{"compound": "wurtzite aluminum nitride", "system": "As_N defect, charge 0, atom: As with 4 Al at 2.23 to 2.27 Å, part of the defect", "method": "r²SCAN", "ground-state Bader charge of As [e]": -2.20}
{"compound": "rhombohedral Pb2ZrTiO6 (PZT 50/50)", "space_group": "R3m", "system": "As_Pb defect, at the 3a Wyckoff position with 9 O nearest neighbours, average distance 2.77 Å", "method": "HSE06", "remark": "this charge state isn't settled", "nearest-neighbour As–O distance, charge state -1 [Å]": 1.88, "magnitude of the As displacement from its lattice site for defect charge -1 [Å]": 0.51}
{"compound": "Me2NNH2 adsorbed on hydroxylated α-Al2O3(0001), with 15.3 bridging OH per nm²", "system": "adsorbed without dissociation, 0.73/nm²", "method": "rev-vdW-DF2//r2SCAN+rVV10", "remark": "not checked against measurements", "energy of adsorption, negative when adsorption is favorable [eV]": -0.84}
{"compound": "pair of neutral Ni and Kr atoms in vacuum", "system": "zero of energy at infinitely separated atoms, lowest electronic state obtained", "method": "scalar-relativistic MP2", "remark": "not checked against measurements", "interaction energy at a separation of 0.8 Å [eV]": 297.9, "interaction energy at a separation of 0.9 Å [eV]": 172.0, "interaction energy at a separation of 1 Å [eV]": 103.0, "interaction energy at a separation of 1.1 Å [eV]": 63.11, "interaction energy at a separation of 1.2 Å [eV]": 38.89, "interaction energy at a separation of 1.3 Å [eV]": 23.61}
{"compound": "gas-phase reaction CH3C(O)OH + Si(CH3)(OSiH3)3 → CH4 + Si(OSiH3)3(OC(O)(CH3))", "system": "second reactant: a molecular model of a methyl; surface modeled: a low-k organosilicate", "method": "ωB97M-V//ωB97X-D3(BJ)", "remark": "not checked against measurements", "ΔH_rxn at 298 K [kJ mol⁻¹]": -108.3, "reaction Gibbs energy Δ_rG at 100 °C and 1 bar [kJ mol⁻¹]": -94.0, "reaction Gibbs energy Δ_rG at 200 °C and 1 bar [kJ mol⁻¹]": -89.9, "reaction Gibbs energy Δ_rG at 300 °C and 1 bar [kJ mol⁻¹]": -85.9, "reaction Gibbs energy Δ_rG at 400 °C and 1 bar [kJ mol⁻¹]": -81.7}
{"compound": "non-crystalline SiO2", "system": "one CO2 molecule, diffusion bottleneck of a single cell, in an Si9O9 ring, centered 2.19 Å from the closest atom of the guest-free glass, closest contact d(C–O) = 2.53 Å", "method": "r2SCAN+rVV10", "remark": "a learned potential made the glass", "hop length [Å]": 2.9, "net displacement of the most displaced host atom in the barrier-crossing event [Å]": 0.4, "single-jump E_a from the less stable side (coarser settings) [eV]": 0.18, "E_TS − E(deeper site) for that single hop at coarser settings [eV]": 0.83}
{"compound": "cubic gallium phosphide", "system": "As_P defect, neutral charge state", "method": "PBEsol", "onsite force constant Φ_ii of the arsenic atom along any direction [eV/Å²]": 12.2}
{"compound": "CF adsorbed on bare Ir(111)", "system": "coverage 0.98 per nm², intact", "method": "r2SCAN+rVV10", "Bader charge on the adsorbate (net, positive for electron loss) [e]": -0.34, "ΔWF on adsorption [eV]": 0.04, "absolute value of the Hirshfeld magnetic moment on the adsorbate [μB]": 0.00}
{"compound": "pair of neutral Cl and Au atoms in vacuum", "system": "zero of energy at infinitely separated atoms, lowest electronic state obtained", "method": "scalar-relativistic ωB97M-V", "remark": "not checked against measurements", "interaction energy at a separation of 1.3 Å [eV]": 34.19, "interaction energy at a separation of 1.4 Å [eV]": 20.70, "interaction energy at a separation of 1.5 Å [eV]": 11.82, "interaction energy at a separation of 1.6 Å [eV]": 5.996, "interaction energy at a separation of 1.8 Å [eV]": -0.150, "interaction energy at a separation of 2 Å [eV]": -2.428}
{"compound": "gaseous SnH2F", "system": "name: fluorodihydridotin", "method": "PBE0-D3(BJ)//ωB97X-D3(BJ)", "remark": "not checked against measurements", "IP_vert [eV]": 9.06, "adiabatic IP [eV]": 8.08, "EA_v [eV]": 1.69, "electron affinity E(optimized neutral) − E(optimized anion) [eV]": 2.29, "anion vertical detachment energy [eV]": 2.70}
{"compound": "SiF adlayer on Si-terminated TiSi2 (C54) (111)", "system": "lateral cell area: 1.36 nm²", "method": "r2SCAN+rVV10//rev-vdW-DF2", "remark": "not checked against measurements; the surface itself rearranges; at best metastable in rev-vdW-DF2; lies above a mixture of thinner and denser layers in rev-vdW-DF2", "adlayer energy of formation normalized per adsorbate, 12.5 adsorbates per nm², reference gases HF, SiH4 and H2 [eV]": -1.15}
{"compound": "gas-phase reaction Hhfac → CF3CCC(CF3)O + H2O", "system": "Hhfac: hexafluoroacetylacetone (enol), hfac: hexafluoroacetylacetonate", "method": "PBE0-D3(BJ)", "modulus of the imaginary harmonic frequency of the transition structure [cm^-1]": 1384, "C-H separation at the saddle point for the dissociating bond [Å]": 1.596, "C-O separation at the saddle point for the dissociating bond [Å]": 1.513, "d(O–H) at the transition state for the incipient bond [Å]": 1.139}
{"compound": "Si dangling bond (backed by two N and one O) with added Cl near the interface of Si4O5N2 on Si(001)", "system": "4.1 Å deep in a-Si4O5N2, measured from interface 1", "method": "HSE06", "remark": "one site in one model; shallow levels aren't counted; a lower structure may be missing", "charge state of lowest formation energy over the whole Si band gap [e]": 0.00}
{"compound": "gas-phase ion-pair formation e⁻ + Hf(iPr)Cl3 → HfCl3⁻ + iPr⁺ + e⁻", "method": "r2SCAN-D4//ωB97X-D3(BJ)", "remark": "not checked against measurements", "0 K thermochemical limit for the reaction [eV]": 9.13}
{"compound": "polar orthorhombic (Pca21) ZrO2 with Mg on 3.12% of the cation sites and compensating vacancies on 1.56% of the O sites", "system": "(111) film at +1% biaxial strain, one quasi-random Zr31MgO63 cell, uniform polarization reversal with the polar and spacer layers swapping roles", "method": "r²SCAN", "remark": "not checked against measurements", "switching barrier E_b [meV per formula unit]": 36.4, "ΔE between final and initial polarization states, E_final − E_initial, with dopants kept on their original sites [meV per formula unit]": 15.9, "spontaneous polarisation along c, taken as half the switched charge [μC/cm²]": 44.9}
{"compound": "gaseous (tert-butylimido)tris(diethylamido)tantalum (Ta(NtBu)(NEt2)3)", "system": "N atom (bonded to C and Ta), isolated, in vacuum", "method": "r2SCAN ΔSCF on r2SCAN+rVV10 geometries", "remark": "its lab check passed, but lacked some of these elements", "N 1s binding energy (referenced to the vacuum level, calibrated to one measured line) [eV]": 401.56, "N 1s CLS relative to N coordinated to 3 H in an isolated NH3 molecule [eV]": -3.96, "initial-state contribution to the N 1s core-level shift relative to N bonded to 3 H in gas-phase NH3 [eV]": -0.99, "final-state effect on the N 1s core-electron binding energy shift from N bonded to 3 H in gaseous NH3 [eV]": -2.97}